Task: estimate the PBE result for cubic ordered Rb0.5K0.5CdF3 (space group Fm-3m).
Answer: modulus of rigidity (Hill average) 21.72 GPa, VRH Young's modulus 57.56 GPa, stiffness matrix element C11 102.5 GPa, stiffness matrix element C12 31.05 GPa and stiffness matrix element C44 15.38 GPa

Q: What does PET-OMAD-S (machine-learned potential) give for tetragonal ordered Sc0.25In0.25Al0.5N (space group I-4)?
A: The modulus of rigidity (Hill average) is 65.27 GPa, the VRH Young's modulus is 172.9 GPa, the stiffness matrix element C11 is 222.3 GPa, the stiffness matrix element C12 is 142.1 GPa, the stiffness matrix element C13 is 137.3 GPa and the stiffness matrix element C33 is 204.4 GPa.

Q: What does SevenNet-l3i5 (machine-learned potential) give for trigonal ordered CuIn0.5Al0.5S2 (space group P-3m1)?
A: The modulus of rigidity (Hill average) is 16.00 GPa, the VRH Young's modulus is 44.39 GPa, the stiffness matrix element C11 is 76.15 GPa, the stiffness matrix element C12 is 35.22 GPa, the stiffness matrix element C13 is 52.40 GPa and the stiffness matrix element C33 is 250.6 GPa.

Task: estimate the SevenNet-0+D3(BJ) (machine-learned potential) result for rhombohedral cadmium metatitanate (CdTiO3) (space group R3c).
Answer: modulus of rigidity (Hill average) 51.61 GPa, VRH Young's modulus 137.0 GPa, stiffness matrix element C11 263.2 GPa, stiffness matrix element C12 133.6 GPa, stiffness matrix element C13 79.90 GPa and stiffness matrix element C33 150.5 GPa
Experimentally, CdTiO3 (perovskite, Pnma) has a shear modulus of 98 GPa (isotropic aggregate value).

Q: What does SevenNet-0 (machine-learned potential) give for monoclinic NiCuAl2 (space group Cm)?
A: The modulus of rigidity (Hill average) is 31.34 GPa, the VRH Young's modulus is 87.30 GPa, the Poisson's ratio (Hill) is 0.393, the polycrystalline longitudinal sound velocity is 5.578 km/s, the vt (polycrystal) is 2.342 km/s and the Debye characteristic temperature from elastic data is 337.1 K.

Q: What does PET-OMat-S (machine-learned potential) give for bcc Fe (space group Im-3m)?
A: The modulus of rigidity (Hill average) is 81.30 GPa, the VRH Young's modulus is 199.8 GPa, the stiffness matrix element C11 is 203.6 GPa, the stiffness matrix element C12 is 82.15 GPa, the stiffness matrix element C44 is 98.84 GPa and the Poisson's ratio (Hill) is 0.229.
As measured, it has a shear modulus of 82 GPa (α bcc), a Young's modulus of 211 GPa (bcc), a C11 of 237 GPa (bcc, 250 K), a C12 of 141 GPa (α, single crystal), a C44 of 116 GPa (α (ferrite), single crystal) and a Poisson's ratio of 0.28 (welded).

Q: What does PBEsol+D3(BJ) give for cubic zinc monoselenide?
A: The modulus of rigidity (Hill average) is 28.93 GPa, the VRH Young's modulus is 76.39 GPa, the stiffness matrix element C11 is 94.17 GPa, the stiffness matrix element C12 is 59.07 GPa and the stiffness matrix element C44 is 40.44 GPa.
In the lab, ZnSe (F-43m) shows a shear modulus of 29 GPa (polycrystal, 298 K), a Young's modulus of 67 GPa (polycrystal, standard CVD), a C11 of 89.5 GPa (cubic, single crystal, 300 K, ultrasonic), a C12 of 48.81 GPa (single crystal) and a C44 of 44.05 GPa (cubic, single crystal, 298 K).

Task: estimate the SevenNet-0 (machine-learned potential) result for trigonal ordered Cd0.5Hg0.25Zn0.25S (space group P3m1).
Answer: modulus of rigidity (Hill average) 15.93 GPa, VRH Young's modulus 43.50 GPa, stiffness matrix element C11 75.02 GPa, stiffness matrix element C12 45.93 GPa, stiffness matrix element C13 37.81 GPa and stiffness matrix element C33 90.64 GPa

Q: What does SevenNet-l3i5+D3(BJ) (machine-learned potential) give for InCuGa2O4 (space group P-6m2)?
A: The modulus of rigidity (Hill average) is 51.33 GPa, the VRH Young's modulus is 135.0 GPa, the stiffness matrix element C11 is 202.7 GPa, the stiffness matrix element C12 is 67.92 GPa, the stiffness matrix element C13 is 44.42 GPa and the stiffness matrix element C33 is 412.6 GPa.

Q: What does PET-OMAD-S (machine-learned potential) give for Sc3InAl2N6 (space group Cm)?
A: The modulus of rigidity (Hill average) is 56.66 GPa, the VRH Young's modulus is 151.2 GPa, the Poisson's ratio (Hill) is 0.335, the polycrystalline longitudinal sound velocity is 7.433 km/s, the vt (polycrystal) is 3.706 km/s and the Debye characteristic temperature from elastic data is 526.4 K.

Q: What does PET-OMAD-S (machine-learned potential) give for GaAlN2 (space group R3m) (on the lattice of InAlN2)?
A: The modulus of rigidity (Hill average) is 91.57 GPa, the VRH Young's modulus is 203.2 GPa, the stiffness matrix element C11 is 231.2 GPa, the stiffness matrix element C12 is 30.70 GPa, the stiffness matrix element C13 is 8.45 GPa and the stiffness matrix element C33 is 224.7 GPa.

Task: estimate the MACE-MPA-0 (machine-learned potential) result for hexagonal CaMg4Zr (space group P-6m2).
Answer: modulus of rigidity (Hill average) 18.78 GPa, VRH Young's modulus 48.77 GPa, stiffness matrix element C11 80.72 GPa, stiffness matrix element C12 26.77 GPa, stiffness matrix element C13 24.27 GPa and stiffness matrix element C33 56.44 GPa

Q: What does PET-OMAD-S (machine-learned potential) give for L12 Pt3Pb?
A: The modulus of rigidity (Hill average) is 46.85 GPa, the VRH Young's modulus is 129.7 GPa, the stiffness matrix element C11 is 233.6 GPa, the stiffness matrix element C12 is 162.1 GPa, the stiffness matrix element C44 is 56.17 GPa and the Poisson's ratio (Hill) is 0.384.

Task: estimate the GFN1-xTB (tight binding) result for PdNi3Si4 (space group Pm) (remark: doubtful: it relaxed to a cell whose proportions differ from the given one's by over 8%).
Answer: modulus of rigidity (Hill average) 27.92 GPa and VRH Young's modulus 76.67 GPa

Task: estimate the MACE-MPA-0 (machine-learned potential) result for rhombohedral Al4HfZrC5 (space group R3m).
Answer: modulus of rigidity (Hill average) 111.8 GPa, VRH Young's modulus 281.3 GPa, stiffness matrix element C11 365.5 GPa, stiffness matrix element C12 142.6 GPa, stiffness matrix element C13 98.25 GPa and stiffness matrix element C33 340.8 GPa

Q: What does MACE-MPA-0 (machine-learned potential) give for hexagonal ordered Si0.5Ge0.5 (space group P63mc) (lattice parameters set to SiSn values)?
A: The modulus of rigidity (Hill average) is 28.28 GPa, the VRH Young's modulus is 62.23 GPa, the stiffness matrix element C11 is 61.42 GPa, the stiffness matrix element C12 is 7.71 GPa, the stiffness matrix element C13 is 4.41 GPa and the stiffness matrix element C33 is 78.55 GPa.